Simulation summary

Formula & Space group & System & Functional & Remark & Result & lab value \\
\hline
SrS & - & (001) film, about 12 Å thick, with Pb for the outermost Sr & GGA-PBEsol & - & conduction band minimum below the vacuum level 3.3 eV & - \\
GeP₃ & R3̄m & neutral Ge-on-P antisite (GeP), 32-atom cell & GGA-PBEsol & - & avg. 1NN radial relaxation around the defect (+ outward, − inward) 0.061 angstrom; largest atomic shift in the host crystal 0.078 angstrom & - \\
PbCdS₂ & R3̄m & (112̄0) slab, 6.0 Å film & PBE+D3 & - & conduction band minimum below the vacuum level 4.1 eV & - \\
Na₃SbO₃ & I4̄3m & neutral vacancy on the Sb sublattice (VSb), 28-atom cell & rSCAN & - & total spin moment per cell 3 μ_B; largest atomic spin magnetic moment 0.721 μ_B & - \\
Cs₄NaLiGa₂Cl₁₂ & R3m & - & GGA-PBEsol & - & cell volume per atom 27 Å^3/atom & - \\
SrHfSb₂Te₂ & P4mm & Sn at the Sb position (SnSb), 1 in 8 & r2SCAN+rVV10 & doubtful: it includes the strain energy of another functional's geometry & substitution energy 0.4 eV & - \\
HfNbTe₄ & P2/m & - & r2SCAN+D3(BJ) & - & density of states N(E) averaged over approximately EF ± 0.4 eV 0.514 states/eV per atom & - \\
tetragonal BaNi₂As₂ & - & - & GGA-PBEsol & - & density of states N(E) averaged over approximately EF ± 0.2 eV 0.781 states/eV per atom & - \\
ordered CdTe₀.₅S₀.₅ & P4̄m2 & - & PBEsol+D3(BJ) & - & polycrystalline transverse sound velocity 1.547 km s⁻¹; Debye temperature (elastic) 170.0 K & - \\
Mg₃Zn₃S₂Se₄ & P4̄m2 & - & GGA-PBEsol & - & a-axis length 4.017 angstrom; c-axis lattice parameter 17.15 angstrom & - \\
SrCo₂P₂ & I4/mmm & Sb at the P position (SbP), 25% Sb & GGA-PBEsol & - & density of states N(E) averaged over approximately EF ± 0.4 eV 0.722 states/eV per atom; spin polarization near the Fermi level 14.20 %; total spin moment per cell 1.671 μ_B; largest atomic spin magnetic moment 0.400 μ_B & - \\
Lu₂Si₄TaNbO₁₆ & P4̄m2 & - & GGA-PBE & - & a-axis length 6.656 angstrom; c-axis lattice parameter 5.971 angstrom & - \\
chalcopyrite AgGaS₂ & - & - & PBE+D3 & - & calculated maximum gap around the Fermi energy 1.031 eV; calculated highest occupied to lowest unoccupied eigenvalue gap 1.031 eV & band gap 2.7 eV \\
ordered Cd₀.₅Hg₀.₅Te & P3m1 & (112̄0) slab, 9.2 Å film & AM05 & - & conduction band minimum below the vacuum level 3.7 eV & - \\
Si & - & (001) slab, 5.4 Å film, hydrogen-capped & GGA-PBEsol & - & nucleus-to-nucleus film thickness excluding hydrogen atoms 4.021 angstrom; closest contact distance among atoms other than hydrogen 2.338 angstrom & - \\
CePdBi & F4̄3m & (110) slab, 4.9 Å film & GGA-PBE & - & average nearest-neighbor distance ⟨dNN⟩ 2.747 angstrom; film thickness t from the outermost nuclear positions 2.651 angstrom; shortest interatomic distance d_min 2.665 angstrom & - \\
Li₈Au₄Ga₂AsP & Pm & - & PET-OMat-S (machine-learned potential) & - & bulk modulus K 62 GPa & - \\
B33 ZrNi & - & - & GGA-PBEsol & - & density of states N(E) averaged over approximately EF ± 0.2 eV 0.694 states/eV per atom; mean Fermi velocity ⟨vF⟩ 3.065 10⁵ m/s & - \\
PbSnS₃ & - & atomically thin sheet & rev-vdW-DF2 & doubtful & conduction band minimum below the vacuum level 6.6 eV & - \\
β-Si₃N₄ & - & (0001) slab, 7.3 Å film & optB88-vdW & doubtful: it includes the strain energy of another functional's geometry & specific surface energy 3.0 J m-2 & Si3N4 (phase not stated): mean surface energy 1.8 J/m² (powder, clean, not oxidised) \\
SnGeC2 & - & sheet & PBE+D3(BJ) & doubtful: the cell and its end members may not have kept one structure & alloy formation energy referenced to the corresponding GeC and SnC sheets 45.86 meV atom⁻¹ & - \\
ordered GaP₀.₅As₀.₅ & C2/m & (110) slab, 7.6 Å film & PBEsol+D3+SOC & doubtful & vacuum work function 5.1 eV & - \\
FeAl & Pm3̄m & (110) slab, 8.3 Å film & LDA & doubtful: it includes the strain energy of another functional's geometry & specific surface energy 2.5 J m-2 & - \\
InAlAsSb & R3m & neutral As-on-Sb antisite (AsSb), 28-atom cell & HSE & - & calculated maximum gap around the Fermi energy 0.731 eV; calculated highest occupied to lowest unoccupied eigenvalue gap 0.731 eV & - \\
ZrTiN2 & P-6m2 & - & GGA-PBEsol & - & cell volume per atom 11 Å^3/atom & - \\
BaSrHfTiO6 & F-43m & - & r²SCAN & - & calculated maximum gap around the Fermi energy 2.852 eV; calculated highest occupied to lowest unoccupied eigenvalue gap 2.852 eV & - \\
TiSnO₄ & Cmmm & - & r²SCAN & doubtful: it includes the strain energy of another functional's geometry & formation energy from the elements -2.6 eV per atom & - \\
ordered In₀.₅Ga₀.₅S & R3m & atomically thin sheet, 3 layers & HSE06@PBE & - & calculated Eg (direct) 1.933 eV & - \\
HfZrTa₂Nb₂N₆ & Cm & - & LDA & doubtful: it includes the strain energy of another functional's geometry & formation energy from the elements -1.7 eV per atom & - \\
Si₃GeC₂O₄ & C2 & atomically thin sheet, 1 layer & PBE+D3(BJ) & doubtful & conduction band minimum below the vacuum level 4.6 eV & - \\
ordered Ge₀.₅Si₀.₅O₂ & Cmmm & (100) slab, 6.1 Å film & GGA-PBE & - & conduction band minimum below the vacuum level 5.0 eV & - \\
InGaAlP₃ & P3m1 & Si at the Ga position (SiGa), 1 in 4 & WC & doubtful & total spin moment per cell 0.310 μ_B; largest atomic spin magnetic moment 0.030 μ_B & - \\